{"compound": "Ca3Zn2In", "space_group": "Cmmm", "method": "DFT-r2SCAN", "electrons per atom (filled shells, Zn 3d)": 10, "band centre from the Fermi level (filled shells, Zn 3d) [eV]": -7.19, "electrons per atom (filled shells, In 5s)": 1.6, "band centre from the Fermi level (filled shells, In 5s) [eV]": -5.26, "electrons per atom (filled shells, In 5p)": 3.3, "band centre from the Fermi level (filled shells, In 5p) [eV]": -1.44}